Calculated properties

* amorphous indium gallium zinc oxide with an atomic ratio of In:Ga:Zn = 3:2:1, O atom (bonded to 2 Ga and 1 Zn; to 1 In, 2 Ga and 1 Zn without the defect; 3.46 Å from the defect) at interstitial H (charge -1; as a hydroxyl; nearest metals Ga at 2.5 Å, In at 2.6 Å, Zn at 2.6 Å, Zn at 3.0 Å and In at 3.1 Å): r2SCAN (remark: not checked against measurements; a learned potential made the glass; it may ionize in a larger cell; metals trap two of the electrons, and in HSE06 such forms are almost never as stable as charge +1; includes a lasting rearrangement of the glass; without the cell's charged background, about 0.2 eV higher per unit of positive charge; with the core hole its sign may differ) initial-state O 1s core-level shift (CLS) from the mean O binding energy in the defect-free film 0.41 eV, initial-state ΔBE(O 1s) vs. the same atom without the defect -0.02 eV
* gas-phase dissociative ionization e⁻ + SnH2(NMe2)2 → SnH2(NMe2) + NMe2⁺ (rearranged) + 2 e⁻: ωB97M-V//ωB97X-D3(BJ) (remark: not checked against measurements) thermodynamic threshold energy at 0 K 8.21 eV
* O out-diffusion at the Si/Ti-terminated Ti5Si3(0001) surface, 2.1 O nm⁻², initial state: lowest-energy site 2.15–4.3 Å deep, final state: lowest-energy site ≤ 2.15 Å deep: rev-vdW-DF2 (remark: not checked against measurements) overall activation energy (no ZPE) 2.68 eV, zero-point energy correction to the barrier -0.01 eV, kinetic prefactor (300 °C) 5.6e+12 s⁻¹
* indium gallium oxide (amorphous, 2 In per 1 Ga), O atom (bonded to 1 In and 2 Ga; 3.41 Å from the defect) at interstitial H (charge +1; as a hydroxyl; nearest metals Ga at 2.4 Å, In at 2.6 Å, Ga at 2.8 Å, Ga at 2.9 Å and In at 3.0 Å): LAK on r2SCAN geometries (remark: such values missed their lab check; a learned potential made the glass) electric quadrupole coupling constant C_Q of the O-17 nucleus 4.78 MHz
* niobium trialuminide (NbAl3) (I4/mmm), Si_Nb: r2SCAN (remark: not checked against measurements) Si impurity formation energy, referenced to bulk Si and bulk Nb 4.51 eV
* a single Ni adatom on bare TaC(100): transition-state theory on r2SCAN+rVV10 (remark: this method missed its lab check on barriers) hopping rate per path in the easiest direction at 25 °C 8.3e+07 s⁻¹, hopping rate per path in the easiest direction at 100 °C 5.7e+08 s⁻¹, hopping rate per path in the easiest direction at 250 °C 5.1e+09 s⁻¹, hopping rate per path in the easiest direction at 400 °C 1.7e+10 s⁻¹
* HZO (HfZrO4) (Pc), W_Hf–H_i center, polar orthorhombic phase, Hf/Zr in alternating (001) planes, q = +1, S = 1, approx. C1 symmetry: DD-PBE0 on HSE06 geometries spin population summed over all H atoms 0.02 electrons, spin population summed over all Hf atoms 0.02 electrons, spin population summed over all O atoms 0.41 electrons, spin population summed over all W atoms 1.50 electrons, spin population summed over all Zr atoms 0.04 electrons
* step MoF5* + H* → MoF4* + HF* on tetragonal MoSi2(110) terminated by Mo/Si: RPBE//rev-vdW-DF2 (remark: this method puts whole depositions too far uphill) reaction energy relative to isolated adsorbed species, without coadsorbate interactions 0.18 eV
* a regular Al-O bond near the interface of SiO2 on the polar faces of Al0.25Ga0.75N, 0.1 Å into the amorphous SiO2 from interface 1, the metal face, (0001), of Al0.25Ga0.75N against SiO2, total charge 0, reaction: Al-O + H2 → Al-H + H-O: RPBE (remark: one path at one site in one model; the reactants have a lower arrangement; not checked against measurements) ΔEIS vs. neutral site + H2(g) 0.66 eV
* gas-phase ligand-exchange reaction Co(CH2CHCH2)(CO)3 + TiCl4 → CoCl(CO)3 + Ti(CH2CHCH2)Cl3: r2SCAN-D4//ωB97X-D3(BJ) (remark: not checked against measurements) TS enthalpy at 298 K vs. separated reactants (triplet path, step 2 of 2) 131.9 kJ/mol
* surface step ZrBr4* + AlCl3* → AlBrCl3* + ZrBr3* at the Al-terminated (110) facet of D0_23-type ZrAl3: harmonic transition-state theory on rev-vdW-DF2 (remark: this method missed its lab check on barriers; a lower path, on which other bonds change too, may exist; a reactant or product has no intact minimum) log10 of the forward rate coefficient in s⁻¹ per surface site at 200 °C, for unit coverages of the reactants -11.1, log10 of the forward rate coefficient in s⁻¹ per surface site at 300 °C, for unit coverages of the reactants -6.9, log10 of the forward rate coefficient in s⁻¹ per surface site at 400 °C, for unit coverages of the reactants -4.0
* RuSi (Pm-3m), Ga migration by the vacancy mechanism, on Ru's site, paired with a vacancy of Ru: RPBE on r2SCAN geometries (remark: not checked against measurements; may not be converged with the cell's size) solute–vacancy binding enthalpy at 0 K (positive when the pair is bound) 0.24 eV
* zinc-blende GaAs (F-43m), Mg on Ga's site next to O on As's site, charge 0: r2SCAN (remark: such values missed their lab check, which had only other elements; one k-point can split like atoms by about 0.3 eV) initial-state Ga 2p core-level shift (CLS) in binding energy vs. pristine bulk, mean over 2 atoms 2.5 Å from the defect centre 0.40 eV, initial-state ΔBE(Ga 2p) vs. defect-free crystal (single atom at r = 3.6 Å from defect center) 0.76 eV, initial-state Ga 2p core-level shift (CLS) in binding energy vs. pristine bulk, mean over 2 atoms 4.1 Å from the defect centre -0.20 eV
* NbN (Fm-3m), in shear on (111) along [-1-12], other stresses relaxed: r2SCAN (remark: in r2SCAN the structure is unstable, or nearly so, even before it's strained) volume strain εV under 21% applied shear strain 1.8 %, volume strain εV under 24.5% applied shear strain 2.2 %, volume strain εV under 28% applied shear strain 2.9 %, volume strain εV under 29.9% applied shear strain 3.4 %, volume strain εV under 31.5% applied shear strain 3.8 %, volume strain εV under 33.2% applied shear strain 4.5 %
* bare (111)-oriented Ir, gain peak (mostly the bend of CH bonded to two C, Ir and Ru) in the infrared difference spectrum (after less before, reacting groups only, field normal to the surface, 20 cm-1 line width) of the step Ru(EtCp)2 → C14H17Ru* + H* (Ru(EtCp)2 dissociates at a C-H bond of an ethyl's CH3), in-plane cell area of 1.0 nm²: r2SCAN+rVV10 (remark: not checked against measurements; the product may have lower forms) increase in infrared intensity per cell (equivalent single line of the same height) 1.1 km/mol
* 4H-silicon carbide, Mg_Si–Vac_C center, 4H polytype, charge 0, Cs symmetry, local vibrational mode: the 3rd highest of 3, mostly of atoms other than the defect's Mg, in a phonon gap: RPBE at r2SCAN's lattice (remark: its lab check passed, but had no case like this) harmonic wavenumber ν̃ 676 cm⁻¹
* GaAlSb2 (P-4m2), Na on Ga's site, an ordered alloy, with the pure elements as reservoirs: r2SCAN+rVV10 with HSE06 band edges (remark: not checked against measurements) defect formation enthalpy with the Fermi energy at midgap 1.57 eV, equilibrium charge state for a mid-gap Fermi level -2 e
* gas-phase oxidative addition of H2O to CoCl2 to form CoH(OH)Cl2: ωB97M-V//ωB97X-D3(BJ) (remark: this method missed its lab check on activation energies) ΔH‡(298 K) relative to separated reactants on the doublet surface 277.6 kJ/mol
* ferroelectric orthorhombic hafnium oxide, F_O–La_Hf center, charge -1, spin 1/2, on the O site with 3 Hf at a mean 2.10 Å, about C1 symmetry, nucleus: O with 3 Hf at 2.08 to 2.17 Å and 1 La at 2.77 Å, 2.17 Å from the atom with the most spin: HSE06 (remark: this charge is never the stable one; the electron may be partly the host's own) ¹⁷O isotropic hyperfine coupling constant -12.7 MHz, axial component of the ¹⁷O hyperfine tensor, (A∥ − A_iso)/2 -5.62 MHz, quadrupolar coupling constant χ of oxygen-17 1.60 MHz, η 0.47, net spin within the atom's Voronoi cell 0.071 electrons, atomic s spin population ρs (PAW sphere) 0.001 electrons
* substitutional Cl on the O site in amorphous In-Zn-O (In:Zn = 2:1): HSE06 (remark: a learned potential made the glass; not checked against measurements; the sites that gave a value needn't be typical; some of the neutral vacancies are shallow in r2SCAN, and may ionise in a larger cell) standard deviation over sites of the Fermi level, counted upwards from the conduction band minimum, at which the ion takes two electrons and parts into a neutral O vacancy and a distant ion (charge +1) 0.16 eV
* amorphous In-Ga-Zn oxide (In:Ga:Zn = 1:3:2), O atom (bonded to 2 In and 1 Ga; 2.74 Å from the defect) at an O vacancy holding one H (charge +1; as H on metal; the missing O was bonded to 2 In and 1 Ga; nearest metals In at 1.9 Å, In at 2.1 Å, Ga at 2.8 Å, Zn at 3.3 Å and Ga at 3.4 Å): r2SCAN (remark: not checked against measurements; a learned potential made the glass; without the cell's charged background, about 0.2 eV higher per unit of positive charge; with the core hole its sign may differ) initial-state O 1s core-level shift (CLS) from the mean O binding energy in the defect-free film -0.27 eV, initial-state ΔBE(O 1s) vs. the same atom without the defect 0.31 eV
* LaF3(0001), ligand transfer F* + SiF2Cl2 → Cl* + SiF3Cl, which hands Cl to a top La atom (originally bonded to 9 F), 1.33 nm² cell: r2SCAN+rVV10 (remark: not checked against measurements) E(most strongly bound state found) − E(separated reactants) -1.57 eV
* titanium dioxide (TiO2) (I41/amd), decohesion between adjacent (110) planes, anatase structure: r2SCAN (remark: this method missed its lab check; may depend on the slab's thickness; the clean faces are a reconstruction, which may need heat to form; leaves out plastic flow and lattice trapping) minimum Griffith mode-I fracture toughness over crack-front directions 0.67 MPa m^0.5, Griffith K_Ic for the toughest crack-front direction 0.77 MPa m^0.5
* silicon (Si), Pt_Si–Si_i center, spin magnetic moments of 1 and 0 μB in charge states +1 and 0, respectively: HISS (remark: it has rearranged away from the named sites; such barriers missed their lab check, and real ones can be far lower) nonradiative electron capture barrier in the Marcus approximation, charge state +1 before capture 1.96 eV, Marcus barrier for hole capture in charge state 0 0.00 eV
* (110)-oriented GaP with a clean surface, etch step XeF2(g) → F (on 1 Ga) + XeF (near the surface, with no covalent bond to it) (XeF2 breaking its Xe-F bond), surface area of 1.25 nm² per cell: r2SCAN+rVV10 (remark: not checked against measurements; no saddle was found) transition-state energy relative to the initial state of the path 0.00 eV
* SiO2 (amorphous, surface OH: 4.1 nm⁻²), band of the rock of CH3 bonded to C (mixed with the twist of CH2 bonded to C and Si; wag of CH2 bonded to C and Si; the higher in wavenumber of 2 such; one mode per cell) at the reacting site before the step O-H* + O-Si(nPr)Cl2* → (O)2Si(nPr)Cl* + HCl (earlier: Si(nPr)Cl3 binds at O-H and loses Cl as HCl), in-plane cell area of 1.5 nm²: PBEsol (remark: not checked against measurements; one small patch, and a learned potential made the glass) IIR per cell (E ⊥ surface) 0.0 km/mol
* the aqueous cleavage of the Zr-O bond of Zr(OH)F2-OZr(OH)3 (a cluster model of ZrO2) by OH⁻, 3 further explicit waters, etchant at 1 mol/L, hydrolysis: ωB97M-V/C-PCM//B3LYP-D4 (remark: this method missed its lab check; the change with temperature is unreliable; the metal has fewer neighbors than in many solids, so may react far more easily than its film; the metal may hold too few waters; ωB97M-V's barriers on metals are below measured ones; forms with a further bridge, which can be much lower, were left out) log10 of the Eyring rate constant per bond (s⁻¹) at 80 °C and 1 M etchant 1.8
* surface step TaBr_ads → Ta_ads + Br_ads on Al3Ta(110) (Al-terminated) with 2.9 I per nm² preadsorbed, in-plane cell area 1.4 nm²: r2SCAN+rVV10//rev-vdW-DF2 (remark: the same calculation in rev-vdW-DF2 missed its lab check on clean surfaces' barriers) transition-state energy relative to that on the clean surface, both referenced to the gas phase -1.24 eV
* SiH2I adsorbed on the CH3-precovered Si-terminated TaSi2(10-12) surface (7.9 CH3/nm²), in-plane cell area 1.53 nm²: rev-vdW-DF2 (remark: the surface itself rearranges; the layer rearranges into a higher form than its reference, and a lower one may exist; an adsorbed state may be short-lived; the layer has a lower arrangement that the search missed) shortest Si-Si bond length at the adsorbate/surface interface 2.41 Å, minimum bond length from adsorbed-species silicon to surface tantalum 2.58 Å, minimum bond length from adsorbed-species hydrogen to surface tantalum 1.85 Å, longest Si-H bond length in the adsorbate 1.85 Å, silicon–iodine bond length in the adsorbate 2.55 Å
* P on Si's site with added H near the interface of nitrided SiO2 on the polar faces of 4H-SiC, 0.7 Å into the 4H-SiC from interface 1 (4H-SiC Si face (0001), SiO2 nitrided): HSE06 (remark: one site in one model; not checked against measurements) energy required to remove the bound H as a free atom when the Fermi level lies at the 4H-SiC valence band maximum (VBM) 3.22 eV, H removal energy referenced to the free atom at EF = (Ec + Ev)/2 of 4H-SiC (positive if bound) 2.71 eV, H removal energy referenced to the free atom at EF = Ev + Eg of 4H-SiC (positive if bound) 4.28 eV
* amorphous indium gallium zinc oxide with an atomic ratio of In:Ga:Zn = 2:3:1, O atom (bonded to 2 In and 1 Ga; 3.09 Å from the defect) at an O vacancy with one H 2.9 Å away (charge -1; as H on metal; the missing O was bonded to 2 In and 2 Ga; the metals nearest to the vacant site are Zn at 0.9 Å, In at 2.2 Å, In at 2.4 Å, Ga at 2.6 Å and Zn at 3.4 Å): r2SCAN (remark: such values missed their lab check; a learned potential made the glass; metals trap two of the electrons, and in HSE06 such forms are almost never as stable as charge +1) electric quadrupole coupling constant C_Q of the O-17 nucleus 4.93 MHz, quadrupole asymmetry parameter η 0.61
* a single Al adatom at an A step (with a square microfacet), with Mg in every second site of its edge, of Al(111): transition-state theory on r2SCAN+rVV10 (remark: this method missed its lab check on barriers; the adatom is metastable, as it's lower once it enters or rearranges the surface; the added element's arrangement is assumed) terrace diffusion hop rate per path at 25 °C 1.1e+11 s⁻¹